A Sb-for-Al substitution in α-Al2O3 [R-3c] (charge -1, spin 1/2, about C3 symmetry, nucleus: Al with 6 O at 1.80 to 1.99 Å, 3.94 Å from the atom with the most spin, mean of 3 alike) was studied in PBEsol on HSE06 geometries, where its ²⁷Al quadrupolar coupling constant equals -5.09 MHz and its site spin magnetisation (Voronoi-cell integration) equals 0.002 electrons. An Al-for-Ti substitution in anatase TiO2 [I41/amd] (charge +1, spin 1, about Cs symmetry, nucleus: Al with 6 O at 1.87 to 2.06 Å, part of the defect, 1.98 Å from the atom with the most spin) was studied in hybrid DFT (HSE06) (remark: a lower, rearranged state exists; the sign means little, as η is near 1), where its ²⁷Al quadrupolar coupling constant equals 4.52 MHz and its asymmetry parameter of the electric-field-gradient (EFG) tensor equals 0.93. Within hybrid DFT (HSE06), the H-vacancy pair (H_{i}–V_{N}) in w-AlN (charge +1, spin 1/2, about C1 symmetry, nucleus: Al with 1 H at 1.79 Å and 3 N at 1.84 to 1.85 Å, 3.43 Å from the atom with the most spin) (remark: this charge is never the stable one) is found to have a ²⁷Al quadrupolar coupling constant of 19.5 MHz, an asymmetry parameter of the electric-field-gradient (EFG) tensor of 0.18, a site spin magnetisation (Voronoi-cell integration) of 0.017 electrons, a l = 0 projected spin population in the atom's PAW sphere of 0.003 electrons, an atomic p spin population ρ_p (PAW sphere) of 0.008 electrons and a d-orbital spin population in the atom's PAW sphere of 0.005 electrons. Within DD-PBE0 on HSE06 geometries, an Al-for-Si substitution in Si2N2O [Cmc21] (charge +1, spin 1, about C1 symmetry, nucleus: Al with 1 O at 1.67 Å and 3 N at 1.79 to 1.90 Å, part of the defect, 1.88 Å from the atom with the most spin) (remark: the sign means little, as η is near 1) is found to have a ²⁷Al quadrupolar coupling constant of -12.2 MHz. Within r2SCAN on HSE06 geometries, an Al-for-Hf substitution in monoclinic HfO2 (charge +1, spin 1, about C1 symmetry, nucleus: Al with 6 O at 1.84 to 2.10 Å, part of the defect, 2.1 Å from the atom with the most spin) (remark: a lower, rearranged state exists) is found to have a ²⁷Al quadrupolar coupling constant of 5.70 MHz and a site spin magnetisation (Voronoi-cell integration) of -0.010 electrons. Within DD-PBE0 on HSE06 geometries, the H-Al pair (H_{i}–Al_{Si}) in low quartz (SiO2) (charge +1, spin 1/2, about C1 symmetry, nucleus: Al with 4 O at 1.66 to 1.83 Å, part of the defect, 1.76 Å from the atom with the most spin) (remark: HSE06, which gave the structure, may spread the hole too far) is found to have a ²⁷Al quadrupolar coupling constant of -16.1 MHz and a site spin magnetisation (Voronoi-cell integration) of -0.014 electrons. The Ni-Al pair (Ni_{i}–Al_{Si}) in Si-I (charge 0, spin 1/2, about Cs symmetry, nucleus: Al with 1 Ni at 2.36 Å and 4 Si at 2.39 to 2.56 Å, part of the defect, 2.36 Å from the atom with the most spin) was studied in hybrid DFT (HSE06), where its ²⁷Al quadrupolar coupling constant equals 13.4 MHz, its asymmetry parameter of the electric-field-gradient (EFG) tensor equals 0.52, its site spin magnetisation (Voronoi-cell integration) equals 0.102 electrons, its l = 0 projected spin population in the atom's PAW sphere equals 0.001 electrons and its atomic p spin population ρ_p (PAW sphere) equals 0.033 electrons. Within PBEsol on HSE06 geometries, the vacancy-Al pair (V_{Ga}–Al_{Ga}) in InGaZnO4 [P2/m] (Ga and Zn ordered in rows, charge -2, spin 1/2, about Cs symmetry, nucleus: Al with 5 O at 1.81 to 1.91 Å, part of the defect, 1.83 Å from the atom with the most spin) (remark: the sign means little, as η is near 1) is found to have a ²⁷Al quadrupolar coupling constant of 4.94 MHz.